Formula; Space group; Case; Theory; Result
RbK2BiI6; R3; Pb substituting for Bi, 1 in 4; DFT-PBEsol; "total spin magnetic moment of the cell 1 μB; maximum site-projected spin moment 0.124 μB"
Hf-Ti-Mo-Cu compound HfTiMoCu; No. 99; -; DFT (r2SCAN); calculated band-gap energy 0.00 eV